Simulation summary

optB86b-vdW run on A15 Nb3Si (space group Pm-3n) finished: ΔE_f = -0.35 eV per atom
r²SCAN run on VAg3Au (space group Cmcm) (remark: not the ground state; doubtful) finished: ΔE_f = 0.18 eV per atom